compound & case & functional & lattice constant a [Å] & mean distance from the doped site to its 6 nearest neighbours [Å] & change in volume per atom [%] \\
\hline
rock-salt protactinium nitride & Ta at the Pa position (Ta$_\text{Pa}$), 1-in-27 replacement & r2SCAN & 4.923 & 2.285 & -1.326 \\